Computed values

[r2SCAN] Sc2Sn3 (space group Fdd2): imaginary dielectric function ε_2 (interband only) at 0.5 eV = 76, imaginary dielectric function ε_2 (interband only) at 0.75 eV = 64, imaginary dielectric function ε_2 (interband only) at 1 eV = 57, imaginary dielectric function ε_2 (interband only) at 1.25 eV = 45, imaginary dielectric function ε_2 (interband only) at 1.5 eV = 34, imaginary dielectric function ε_2 (interband only) at 2 eV = 25
[r2SCAN] copper zinc antimonide (CuZnSb) (space group F4̄3m, No. 216): density of states at the Fermi energy = 0.25 per eV per atom
[r2SCAN] rubidium silver calcium fluoride (Rb₃Ag₂CaF₉) (space group P3̄m1, No. 164): formation energy from the elements = -2.6 eV atom⁻¹
[r2SCAN+rVV10] UBr₄F (space group I4/m, No. 87): mean net atomic charge of U from Bader analysis = 2.45 e, mean net atomic charge of Br from Bader analysis = -0.43 e, mean net atomic charge of F from Bader analysis = -0.72 e